Computed values

GGA-PBEsol run on cubic GaAs, interstitial Cl, defect charge of +1 (remark: from a small supercell, whose images affect the defect strongly) finished: shortest Cl–As interatomic distance = 2.27 Å, shortest Cl–Ga interatomic distance = 2.31 Å, Cl–As distance to the 2nd nearest As atom = 2.88 Å, Cl–Ga distance (2nd to 3rd nearest Ga atoms) = 3.09 Å
r²SCAN run on alpha-Ge, interstitial F, at the measured lattice, charge -1, Td symmetry, atom: the defect's F, with 10 Ge as neighbours (remark: the cell may be too small; may depend on the cell's size and k-points) finished: largest wavenumber from the one-atom partial Hessian (rest of the lattice frozen) = 196 1/cm, Einstein-oscillator wavenumber ν̃_E for one atom vibrating along its second-stiffest axis in an otherwise rigid lattice = 196 1/cm, Einstein wavenumber along the softest principal axis (all other atoms fixed) = 196 1/cm
binary-encounter-Bethe (BEB) theory on G0W0 levels//ωB97X-D3(BJ) run on gaseous Ga(C5Me5), name: (pentamethylcyclopentadienyl)gallium (remark: not checked against measurements) finished: energy of the electron-impact ionisation cross-section maximum = 70 eV
HSE06 (relaxed in HSE06) run on intact O2 molecule in the interstitial space of amorphous In–Ga–Zn oxide (In/Ga/Zn = 1/1/2), at a site beside a void where it rests at charge 0 as a triplet O2 molecule, with O bonded to Zn at 2.38 Å, Zn at 2.41 Å, and O bonded to no metal (remark: a learned potential made the glass; not checked against measurements, and a related check on crystals missed; one site in one model) finished: transition level ε(0/-2) measured down from the CBM = 0.71 eV, transition level ε(0/-1) measured down from the CBM = 0.65 eV, transition level ε(-1/-2) measured down from the CBM = 0.77 eV
rev-vdW-DF2 run on reaction Sc(Me-amd)Cp2* → ScCp2* + Me-amd* on Al/Sc-terminated Al3Sc(111) precovered with 2.5 CH3CH(CH2)CH3 per nm², 2.03 nm² cell, Me-amd: N,N'-dimethylacetamidinate (remark: this method missed its lab check on clean surfaces' barriers; the barrier may be far too high, as the path may not begin at the reactant's lowest pose) finished: activation energy from the adsorbed reactant = 2.41 eV, energy of the activated complex relative to the reactant in the gas phase = 1.04 eV
optB88-vdW//rev-vdW-DF2 run on Ni(iPr-amd)2(ads) → Ni(CH3CH(CH3)NC(CH3)NC(CH3)CH3)(iPr-amd)(ads) + H(ads) on C2H5-precovered (4.9 per nm²) Al/Ni-terminated NiAl(110), 1.64 nm² cell, iPr-amd: N,N'-diisopropylacetamidinate (remark: the same calculation in rev-vdW-DF2 missed its lab check on clean surfaces' barriers; the barrier may be too high, as the path starts above the reactants' lowest state; the clean surface was searched harder than the layer; it binds differently on the clean surface) finished: ΔΔE_TS (covered − clean, each vs. gas phase) = 1.48 eV
ωB97M-V//ωB97X-D3(BJ) run on gas-phase protolysis Rh(EtCp)(chd) + HBr → Rh(chd)Br + EtCpH, EtCpH: 1-ethylcyclopentadiene, chd: 1,3-cyclohexadiene (remark: this method missed its lab check on activation energies; the saddle lies below the separated products) finished: enthalpy barrier at 298 K with respect to the free reactants on the singlet potential energy surface = 62.4 kJ/mol
HSE06 on r²SCAN geometries run on a-InGaZnO (In:Ga:Zn = 1:4:1), Ga atom (bonded to 4 O at 1.85 to 1.89 Å), defect-free, melt-quenched sample 3 (remark: such values missed their lab check; a learned potential made the glass) finished: ⁷¹Ga C_Q = 17.6 MHz
HSE06 ΔSCF on r²SCAN geometries run on amorphous In-Ga oxide (In:Ga = 2:1), O atom (neighbours Ga at 1.91 Å (which has 6 O), In at 2.06 Å (5 O), In at 2.12 Å (6 O)), defect-free, quenched sample 5 (remark: not checked against measurements; a learned potential made the glass) finished: O 1s core-level shift (CLS) from the mean O binding energy in the pristine film = -0.50 eV
GGA-PBEsol run on (0001)-oriented α-Al2O3 with a hydroxylated surface (15.3 bridging OH sites/nm²), band of the antisymmetric C-H stretch of CH2 bonded to two C (mixed with the antisymmetric C-H stretch of CH2 bonded to C and Si; antisymmetric C-H stretch of CH3 bonded to C; one mode per cell) at the reacting site after the step O-H* + Si(nPr)Cl3 → O-Si(nPr)Cl2* + HCl, 1.4 nm² supercell (remark: such values missed their lab check in r2SCAN+rVV10; the product may have lower forms) finished: ω_harm = 3019 1/cm
PBEsol on r²SCAN geometries run on TiN (Fm-3m), dissolved La, rich limits set by the pure elements or spontaneous vacancies, ignoring other compounds (remark: the same calculation in r2SCAN missed its lab check) finished: Q (V_Ti mechanism, equilibrium, Ti-rich, from the most stable site) = 5.90 eV, Q (V_Ti mechanism, equilibrium, N-rich, from the most stable site) = 3.37 eV
RPBE on rescaled r²SCAN geometries run on hexagonal NbSi2 (P6222), unsupported (0001) film with a thickness of 1.32 nm, made, 6-atomic-layer-thick film (remark: this method missed its lab check on elements' work functions) finished: electron work function = 3.94 eV
r²SCAN with half a core hole run on amorphous Ga2O3, O atom (neighbours Ga at 1.86 Å (which has 5 O), Ga at 1.88 Å (4 O), Ga at 2.01 Å (4 O); 2.1 Å from the defect) at an O vacancy (charge +2; the missing O was bonded to 3 Ga; nearest metals Ga at 1.9 Å, Ga at 2.2 Å, Ga at 2.9 Å, Ga at 3.0 Å and Ga at 3.2 Å), broadening = 1 eV, energy calibrated to expt. ZnO peak (remark: not checked against measurements; a learned potential made the glass; includes a lasting rearrangement of the glass) finished: oxygen K-edge photoabsorption cross section at peak 1 of 4 = 1.19 Mb, O K-edge XAS peak cross-section (peak 2 of 4) = 0.96 Mb, peak absorption cross section σ_peak at the oxygen K edge (3rd peak out of 4) = 0.76 Mb, O K-edge NEXAFS peak height (absolute cross section, 4th of 4 peaks) = 0.72 Mb
RPBE//r²SCAN+rVV10 run on clean InAs(001)-β2(2×4), reaction AsH2C(CH3)3(g) → AsHC(CH3)3* + H* (dissociative adsorption) at the two atoms of one dimer (bare As and bare As), the dimer is a top one, 2.96 nm² cell (remark: r2SCAN+rVV10 missed its lab check on barriers; the adsorbed state is at another site) finished: activation energy from the adsorbed state = 1.32 eV
HSE run on oxygen vacancy with 2 incorporated hydrogen atoms near the interface of monoclinic HfO2(001) on amorphous SiO2, at a depth of 5.9 Å in monoclinic HfO2 from interface 1 (remark: one site in one model; its depth differs with its charge; not checked against measurements) finished: energy released on binding 2 free H atoms at constant charge +2 = 6.10 eV, energy released on binding 2 free H atoms at constant charge +1 = 4.52 eV, energy released on binding 2 free H atoms at constant charge 0 = 5.48 eV, energy released on binding 2 free H atoms at constant charge -1 = 5.50 eV, energy released on binding 2 free H atoms at constant charge -2 = 5.93 eV, binding energy (positive if bound) relative to 2 free H atoms (Fermi level at mid-gap of monoclinic HfO2) = 6.10 eV
r²SCAN molecular dynamics run on α-quartz SiO2(0001), initially bare and closed by siloxane bridges, with 3.5 HCl per nm² added, recoil ejection of OH from the surface, recoil group: whole OH, direction: outward normal, surface attachment: 1 O-Si bond, depth of group's O below highest atom: 0.72 Å, cell: 1.44 nm², temperature: 0 K (remark: not checked against measurements) finished: outward translational energy of desorbed OH (estimated, 6.983 eV recoil) = 0.09 eV, outward translational energy of desorbed OH (estimated, 8.592 eV recoil) = 2.08 eV
r²SCAN run on ferroelectric orthorhombic HfO2, C replacing O, charge -2, at a 4-fold site of O, C1 symmetry, local vibrational mode: the only one (remark: its lab check passed, but had no case like this) finished: harmonic vibrational wavenumber = 869 1/cm, ω_harm (¹²C → ¹³C at the defect's C) = 842 1/cm
r²SCAN+rVV10 run on free-standing TiO2(110) thin film (rutile, P42/mnm, 4 cation layers), 2×1 cell, 1 × (O → 2 Cl) on each face, 38 Å² cell (remark: not checked against measurements; these methods wrongly put other TiO2 phases below rutile) finished: formation energy relative to bulk rutile (P42/mnm) phase and gas-phase HCl and H2O at 0 K = 136.7 meV per cation
transition-state theory with Eckart tunneling on ωB97M-V//ωB97X-D3(BJ) run on gas-phase protolysis WH2Cp2 + HBr → WHCp2Br + H2 (remark: this method missed its lab check on rates) finished: log10 k at 100 °C (high-pressure limit, k in cm³ molecule⁻¹ s⁻¹) = -26.3, log10 k at 200 °C (high-pressure limit, k in cm³ molecule⁻¹ s⁻¹) = -23.5, log10 k at 300 °C (high-pressure limit, k in cm³ molecule⁻¹ s⁻¹) = -21.6, log10 k at 400 °C (high-pressure limit, k in cm³ molecule⁻¹ s⁻¹) = -20.2
r²SCAN run on zb-Al0.67Sc0.33N:Ca,Hf with Ca on 8.33% and Hf on 8.33% of cation sites, stress-free, Al24Sc16Hf4Ca4N48 SQS supercell, one configuration (remark: not checked against measurements) finished: cell length a = 4.656 Å
LC-ωPBE-D3(BJ)/SMD//B3LYP-D4 run on aqueous Ti(OH)3-OTi(OH)3 + HF reaction (Ti–O cleavage, TiO2 cluster model), 1 more explicit water molecule(s), etchant 1 M, mechanism in which the metal first takes up the new group (remark: this method missed its lab check; the change with temperature is unreliable; the metal has fewer neighbors than in many solids, so may react far more easily than its film; the metal may hold too few waters; ωB97M-V's barriers on metals are below measured ones; forms with a further bridge, which can be much lower, were left out) finished: log10 of the Eyring rate constant per bond (s⁻¹) at 80 °C and 1 M etchant = 5.2
HSE run on YAG (Al5Y3O12) (Ia-3d), Cu replacing Al, lattice site of multiplicity 16 and Wyckoff letter a, bonded to 6 O, bond lengths averaging 1.92 Å (remark: this method missed its lab check) finished: lowest stable charge state = -2 e
HISS run on near-interface N_O plus F in an a-HfO2/a-In2O3 stack, depth in a-In2O3 = 5.5 Å, relative to interface 1 (remark: one site in one model; one charge is only metastable; the glass itself may hold the carrier; includes a wider rearrangement of the stack; an unsure charge correction; the same calculation in HSE06 missed its lab check) finished: (+4/+3) charge transition level above the VBM of amorphous In2O3 = 3.36 eV
RPBE//r²SCAN+rVV10 run on hydrogen-passivated Si(100)-2×1 surface with one H bonded to each dimer Si atom, reaction Si-H* + Al(iBu)3 → Si-Al(iBu)2* + isobutane (ligand exchange on a hydrogen-ended surface), 1.18 nm² surface cell (remark: not checked against measurements) finished: reactant adsorption energy (negative if bound) = 0.62 eV, energy of reaction ΔE_r (reactants and products both separated) = -0.46 eV, energy of the adsorbed products relative to the separated reactants, prior to desorption = 0.01 eV, ΔE_des (gaseous product) = -0.47 eV
RPBE on rescaled r²SCAN geometries run on tetragonal WSi2 (I4/mmm), interstitial Cl, energetically preferred site, Cl with 2 W and 6 Si neighbors, referenced to Cl2 gas (remark: not checked against measurements) finished: heat of solution without zero-point correction = 8.56 eV, heat of solution with the ZPE correction calculated in r2SCAN = 8.61 eV
CCSD(T)//ωB97X-D3(BJ) run on gas-phase dissociative ionization e⁻ + VCpF → VCp⁺ + F + 2 e⁻ (remark: not checked against measurements) finished: thermochemical threshold E_th(0 K) = 12.39 eV
r²SCAN with HSE06 band edges run on Ga7AlAs8 (F-43m), interstitial Mg, an ordered alloy, in the growth that favours it most, with chemical potentials relative to the elements of -0.72 eV for Mg (remark: a lower state may be missing; not checked against measurements) finished: defect formation energy of the +2 charge state for E_F at the valence band edge = 0.48 eV, E_form (E_F at midgap) = 1.96 eV
harmonic transition-state theory on r²SCAN+rVV10//rev-vdW-DF2 run on Cu(acac)2* → Cu(CH3C(O)CHC(CH2)O)(acac)* + H* step on Al-terminated θ-CuAl2(001) with 2.7 C2H5 per 100 Å² preadsorbed, 1.83 nm² cell, acac: acetylacetonate (remark: the same calculation in rev-vdW-DF2 missed its lab check on clean surfaces' barriers; the surface itself rearranges; it may split as it lands; may be too fast, as any rise to the separated fragments isn't counted) finished: log10 k_fwd (s⁻¹) at 200 °C = 4.6, log10 k_fwd (s⁻¹) at 300 °C = 6.1
PW6B95-D3(BJ)//ωB97X-D3(BJ) run on gas-phase Sb(N(CH3)2)3···Cl reactant complex of the abstraction giving Sb(CH3NCH2)(N(CH3)2)2 + HCl, spin multiplicity 2 (remark: not checked against measurements) finished: enthalpy at 298 K with respect to the infinitely separated reactants = -172.0 kJ/mol
B2GP-PLYP-D3(BJ)//ωB97X-D3(BJ) run on gaseous PtHMe(cod), name: (1,5-cyclooctadiene)hydrido(methyl)platinum (remark: not checked against measurements; the ion is at best metastable; a dipole-bound anion wouldn't show in this basis) finished: electron affinity (adiabatic) = -0.08 eV
RPBE on r²SCAN geometries run on orthorhombic IrSi (Pnma), Re impurity, element-rich limits at μ_i = μ_i(pure element) or where a vacancy formation energy reaches zero, other compounds neglected (remark: not checked against measurements) finished: Q_int (equilibrium, Ir-rich, from the most stable site) = 3.43 eV, Q_int (equilibrium, Si-rich, from the most stable site) = 4.76 eV
PBEsol on r²SCAN+rVV10 geometries run on shorted metal-ferroelectric-metal structure of Pca2_1 Hf0.5Zr0.5O2(111) with Ru(0001) as top and bottom electrodes, 6 cation planes thick, ordered alloy, hcp Ru strained to fit the film, abrupt single-domain model, polarization counted from cubic fluorite, with W in place of the metal of the electrode's first plane at its top interface (remark: not checked against measurements; such voltages were far off in lab checks, mostly with the wrong sign) finished: internal bias voltage at zero displacement field (top minus bottom electron barrier height) = -0.44 V